Q: What does LDA give for Mo5B4C (space group P-4m2)?
A: The attenuation length at a wavelength of 30.4 nm from time-dependent DFT is 8.5 nm, the attenuation length at a wavelength of 58.4 nm from time-dependent DFT is 6.0 nm, the TDDFT reflectance at 30.4 nm is 2.3 % and the TDDFT reflectance at 58.4 nm is 34.6 %.

Task: estimate the LDA result for double perovskite Cs₂TlAgCl₆.
Answer: attenuation length at a wavelength of 30.4 nm from time-dependent DFT 42.7 nm, attenuation length at a wavelength of 58.4 nm from time-dependent DFT 12.8 nm, TDDFT reflectance at 30.4 nm 0.34 %, TDDFT reflectance at 58.4 nm 7.9 % and optical penetration depth at 30.4 nm divided by that at 58.4 nm 3.3